Computed values

crystal; symmetry; system; theory; result
HfZnGa6; P4/mmm; neutral Hf vacancy, 32-atom cell, from the pure elements; GGA-PBEsol; defect formation energy 1.94 eV
ordered GaAs0.8Sb0.2(100); I-4; 13.6 Å film; HSE; computed minimum direct band gap 1.604 eV